{"compound": "ilmenite zinc metastannate", "system": "uniaxially strained by +1.2% along [0001]", "method": "HSE06", "lowest optical phonon frequency at Γ (imaginary shown as negative) [cm-1]": 111.5}
{"compound": "MgSnGe2O6", "space_group": "R3, rhombohedral", "method": "r2SCAN", "remark": "doubtful: it includes the strain energy of another functional's geometry", "formation enthalpy [eV per atom]": -1.86}
{"compound": "In2O", "space_group": "P63mc", "method": "r2SCAN", "remark": "without LO-TO splitting", "top zone-centre optical mode [cm-1]": 230}
{"compound": "ordered HgSn0.5Ge0.5P2", "space_group": "I-4, tetragonal", "method": "HSE06", "volume [A^3/atom]": 23.8}
{"compound": "Cu2HgSiS2Se2", "space_group": "Fmm2", "method": "r2SCAN", "crystal density [g/cc]": 5.756, "⟨dNN⟩ [Å]": 2.282, "unit cell dimension a [Å]": 7.919, "cell parameter along the b axis [Å]": 7.961, "c-axis length [Å]": 10.57, "mean Si-site bond distance (CN = 4) [Å]": 2.225}
{"compound": "AuCuZn4", "space_group": "C2/m", "method": "vdW-DF3-opt1", "volume [A^3/atom]": 13.9}
{"compound": "Sc2S3", "space_group": "R-3c", "method": "GW (G₀W₀@r2SCAN)", "calculated direct band gap [eV]": 3.254, "observed": "Sc2S3 (Fddd): band gap 2.78 eV"}
{"compound": "ordered Sn0.5Si0.5PbO4", "space_group": "Immm, orthorhombic", "method": "SevenNet-l3i5 (machine-learned potential)", "remark": "without LO-TO splitting", "top zone-centre optical mode [cm-1]": 698}